Calculated properties

rev-vdW-DF2 predicts that Al6Se5S (P3m1) has an average volume per atom of 24.5 Å³/atom.
SevenNet-0 (machine-learned potential) predicts that monoclinic ordered Si$_{2.5}$Sn$_{1.5}$C (Cm) (under uniaxial strain of +1% in the [010] direction) has an average volume per atom of 20.3 Å³/atom.
SevenNet-l3i5 (machine-learned potential) predicts that YAuOTe (Cmme) has an average volume per atom of 21.4 Å³/atom.
DFT (PBEsol) gives orthorhombic MnFeCo$_2$Pb$_2$ (Pmc2$_1$) a magnetization M of 1.32 μ_B/atom.
r2SCAN meta-GGA gives tetragonal Mo$_3$Al$_4$ (I4/mmm) an average volume per atom of 15.2 Å³/atom.
r²SCAN+D3(BJ) predicts that gray antimony (Sb) ([11-20]–[0001] shear strain: +3%) has an elastic strain energy of 2.966 meV atom⁻¹ and a shearing stress (τ) of 1.090 GPa.
HSE03 gives orthorhombic ScPt$_2$Sn (Cmcm) a calculated VBM–CBM gap of 0.00 eV.
HSE06 hybrid DFT predicts that cubic AuGeSb (F-43m) has a density of electronic states g(E) within roughly 0.2 eV on either side of the Fermi level of 0.188 states/eV per atom and an average band velocity magnitude at E$_F$ of 9.284 10⁵ m/s.
DFT (PBEsol) gives Hf2TiPd2Ni2Sb4 (Pm) (at 8 GPa) an average volume per atom of 17.6 Å³/atom.
vdW-DF2 gives tetragonal MgCdPbHgSe$_4$ (I-4) a calculated VBM–CBM gap of 0.77 eV.
HSE06 hybrid DFT gives tetragonal ordered PbS$_{0.4}$Se$_{0.2}$Te$_{0.4}$ (I4mm) ((110) biaxial strain, ε$_∥$ = +3%, ε$_⊥$ = 0) a calculated smallest valence-to-conduction band gap at the same k-point of 1.162 eV.
TASK predicts that rhombohedral Ag$_8$In$_3$Sn (R3m) (+3% [0001] uniaxial strain, lateral dimensions fixed) has a density of electronic states g(E) within roughly 0.4 eV on either side of the Fermi level of 0.326 states/eV per atom.